Simulation summary

Ga6LaSi [P4/mmm] was studied in r²SCAN+SOC (remark: doubtful), where its near-Fermi-level density of states (DOS, window half-width ≈ 0.2 eV) equals 0.352 states/eV per atom.